Within PET-OMat-S (machine-learned potential), LaCuTe (P-6m2) (on the lattice of LaPdTe) (remark: without LO-TO splitting) is found to have a highest zone-center phonon frequency of 152 cm-1.
Within PBEsol+D3(BJ)-ATM, tetragonal CsRbTe (No. 129) is found to have a formation energy of -1.02 eV/atom.
tetragonal Ca₂AlNbO₆ (No. 87) was studied in HSE06, where its volume equals 11.0 Å³/atom.
orthorhombic HfSi₂GeO₈ (No. 35) (external pressure of 1.5 GPa) was studied in HSE06+BSE, where its refractive index at 589 nm with excitons equals 2.002.
Within PBEsol+DMFT, rhombohedral NaRuO₃ (No. 167) is found to have a largest lasting moment of a d shell in the paramagnet of 1.025 μB, a largest instantaneous moment of a d shell of 1.912 μB and a mass enhancement of the quasiparticles of 2.148.
Within PBEsol, triclinic Cu₂GaBTeSe₃ (No. 1) is found to have a bulk modulus of 78 GPa.
triclinic Ba₃As₂P₄N₈O₆ (No. 2) (ε_[001] = +2.4%, uniaxial) was studied in HSE06, where its theoretical band gap equals 5.26 eV.
tetragonal YOsGe₃ (No. 107) was studied in OFR2, where its theoretical band gap equals 0.00 eV.
tetragonal Nb₅Fe (No. 123) was studied in PBEsol+DMFT, where its theoretical band gap equals 0.00 eV.
rhombohedral Hg₂Zn₃Se₄Te (No. 160) (external pressure of 8 GPa) was studied in BEEF-vdW, where its volume equals 24.8 Å³/atom.
Within MS1, orthorhombic ZrNb₂Si₆ (No. 21) is found to have a formation energy of -0.41 eV/atom.
Within GW (G₀W₀@HSE06), tetragonal NaHgSbS₄ (No. 82) is found to have a theoretical band gap of 3.43 eV.
hexagonal LaIrZn (No. 187) (ε_[11̄00] = +1.6%, uniaxial) was studied in r2SCAN, where its lowest optical phonon at the zone centre (negative if imaginary) equals 61.34 cm⁻¹.
tetragonal CuTl₂PS₂ (No. 119) was studied in PBEsol, where its bulk modulus equals 62 GPa.
Within MACE-MPA-0 (machine-learned potential), wurtzite indium phosphide is found to have a lowest optical phonon at the zone centre (negative if imaginary) of 59.35 cm⁻¹.
Within PBEsol, tetragonal BaHfN₂ (No. 122) is found to have a bulk modulus of 90 GPa.